amorphous InGaZnO4 (cooled at 270 K/ps), O atom (bonded to 1 In and 3 Zn; 3.82 Å from the defect) at interstitial H (charge -1; as H on metal; nearest metals Ga at 1.8 Å, Zn at 1.8 Å, Zn at 2.0 Å, Ga at 2.7 Å and In at 3.5 Å) / HSE06 on r2SCAN geometries (remark: such values missed their lab check; a learned potential made the glass; usually not the lowest form at this charge) / ¹⁷O quadrupolar coupling constant C_Q: -4.99 MHz